DFT results

## NbMoS3Se (P3m1, No. 156)
PBE+D3(BJ) results
atomic volume: 18.5 Å3/atom

## CrNiBAs (Pm, No. 6), at p = 6 GPa
DFT-PBEsol results
atomic volume: 10.9 Å3/atom

## ordered Zr0.5Ti0.5Si2 (Amm2, No. 38)
DFT-PBE results
D(E) averaged from about 0.2 eV below to about 0.2 eV above EF: 0.228 states/eV per atom

## W2MoO9 (Cmmm, No. 65), uniaxial [100] strain of +1%
PET-OMat-S (machine-learned potential) results
ΔE vs. the undeformed cell: 1.635 meV per atom
σ_uniaxial (tensile > 0): 3.349 GPa

## Mg10TlIn (C2, No. 5), (001) biaxial strain, ε = -1.2%
PET-MAD-S 1.6 (machine-learned potential) results
ΔE vs. the undeformed cell: 1.404 meV per atom
average in-plane normal stress (+ tensile, − compressive): -0.819 GPa

## Sc5Co4Si6 (Immm, No. 71)
DFT-PBE results
total magnetic moment per atom: 0.00 μB/atom

## L10 FePd, ferromagnetic (001) sheets with alternating magnetization
DFT-PBEsol results
lattice constant a: 2.699 Å
c lattice constant: 3.645 Å
density: 10.14 g/cm³
⟨dNN⟩: 2.639 Å
experimental value: FePd (L1_0, P4/mmm): a = 2.73, c = 3.73 Å (small primitive tetragonal cell)

## BaMg4Si3 (P4/mmm, No. 123)
DFT (LDA) results
D(E) averaged from about 0.2 eV below to about 0.2 eV above EF: 0.175 states/eV per atom

## ordered W0.5Mo0.5O3 (P4/n, No. 85)
DFT-PBE results
formation energy per atom: -2.06 eV/atom

## MoGeC2 (P3m1, No. 156), uniaxial [0001] strain of +4.5%
DFT-PBEsol results
atomic volume: 12.5 Å3/atom

## Ge2As2Te5 (P-3m1, No. 164), (0001) biaxial strain, ε = -1%
rev-vdW-DF2 results
lattice constant a: 4.112 Å
c lattice constant: 16.84 Å
density: 6.285 g/cm³
⟨dNN⟩: 2.904 Å
shortest Te–neighbor distance in the first coordination shell: 2.849 Å
distance from tellurium to the furthest atom in its first coordination sphere: 3.023 Å
experimental value: unstrained Ge2As2Te5 (trigonal, P-3m1): a = 4.084, c = 17.01 Å, density 6.3 g/cm³ (X-ray density)

## Mn3FeSi4 (R3, No. 146)
MACE-MPA-0 (machine-learned potential) results
atomic volume: 11.6 Å3/atom